Calculated properties

rhombohedral WHfCSi (R3m, #160) was studied in revTPSS, where its formation energy equals -0.40 eV atom⁻¹. orthorhombic strontium palladium gold germanide (Sr2PdAu3Ge4) (Ibam, #72) (Ibam site ordering, fraction of unlike pairs = 50%) was studied in PET-OMat-S (machine-learned potential), where its bulk elastic modulus equals 67 GPa. Within LAK, monoclinic zirconium titanium nitride (ZrTi2N3) (C2/c, #15) is found to have a N(E) within ~0.4 eV of EF of 0.426 states/eV per atom. Within DFT-PBEsol, tetragonal Mn-Fe-Al compound MnFe2Al (I4/mmm, #139) is found to have an a of 3.959 Å, a c lattice constant of 5.589 Å, a volumetric mass density of 7.340 g/cm^3 and a mean nearest-neighbour distance of 2.423 Å.